DFT results

* Mg4TiTaN6 (C2, No. 5): DFT-r2SCAN D_calc 5.58 g/cc, energy above the lowest-energy combination of other phases 72 meV/atom, cohesive energy (E_coh) 5.26 eV per atom, DOS at the Fermi level 0.32 per eV per atom
* chalcopyrite LiInSe2 (I-42d): DFT-r2SCAN D_calc 4.41 g/cc, energy above the lowest-energy combination of other phases -72 meV/atom, cohesive energy (E_coh) 3.31 eV per atom [experiment: LiInSe2 (orthorhombic, Pna21): density = 4.47 g/cm³]
* Ba2CdIn (Fm-3m, No. 225): DFT-r2SCAN D_calc 5.43 g/cc, energy above the lowest-energy combination of other phases 14 meV/atom, cohesive energy (E_coh) 2.33 eV per atom, DOS at the Fermi level 0.89 per eV per atom
* MnVO4 (I41md, No. 109): r2SCAN+U D_calc 4.91 g/cc
* Zr3Ta2Ga3C (Cmcm, No. 63): DFT-r2SCAN D_calc 9.36 g/cc, energy above the lowest-energy combination of other phases 142 meV/atom, cohesive energy (E_coh) 6.03 eV per atom, DOS at the Fermi level 0.43 per eV per atom
* BeCo2Al6O12 (R-3m, No. 166): r2SCAN+U D_calc 4.17 g/cc, energy above the lowest-energy combination of other phases 8 meV/atom
* Li5GaAs2S (I-4m2, No. 119): r2SCAN+rVV10 D_calc 3.15 g/cc, energy above the lowest-energy combination of other phases 19 meV/atom, cohesive energy (E_coh) 3.22 eV per atom
* Mg3In2P4 (P-42c, No. 112): DFT-r2SCAN D_calc 3.33 g/cc, energy above the lowest-energy combination of other phases 136 meV/atom, cohesive energy (E_coh) 3.10 eV per atom
* NaU2N3 (P63/mmc, No. 194): DFT-r2SCAN D_calc 9.88 g/cc, energy above the lowest-energy combination of other phases 132 meV/atom, cohesive energy (E_coh) 5.65 eV per atom
* LiMg2AlS4 (Pmn21, No. 31): DFT-r2SCAN D_calc 2.05 g/cc, energy above the lowest-energy combination of other phases 11 meV/atom, cohesive energy (E_coh) 4.12 eV per atom
* Hf6IrGa2 (Cmcm, No. 63): DFT-r2SCAN D_calc 13.00 g/cc, energy above the lowest-energy combination of other phases 136 meV/atom, cohesive energy (E_coh) 6.11 eV per atom, DOS at the Fermi level 0.74 per eV per atom
* BaCu2Si (Pmmn, No. 59): DFT-r2SCAN D_calc 5.75 g/cc, energy above the lowest-energy combination of other phases 6 meV/atom, cohesive energy (E_coh) 3.91 eV per atom, DOS at the Fermi level 0.28 per eV per atom
* LaYO2(CN2) (P21/c): r2SCAN+rVV10 D_calc 5.21 g/cc, energy above the lowest-energy combination of other phases 30 meV/atom, cohesive energy (E_coh) 6.87 eV per atom
* GdCu2O4 (C2/c, No. 15): DFT-r2SCAN D_calc 7.43 g/cc, energy above the lowest-energy combination of other phases -63 meV/atom, cohesive energy (E_coh) 5.17 eV per atom
* 1T-TaSe2 (P-3m1, No. 164): r2SCAN+rVV10 D_calc 8.49 g/cc, cohesive energy (E_coh) 5.49 eV per atom, DOS at the Fermi level 0.53 per eV per atom [experiment: density = 8.569 g/cm³ (1T)]
* Re4Te5S3 (R3m): r2SCAN+rVV10 D_calc 9.27 g/cc, cohesive energy (E_coh) 4.74 eV per atom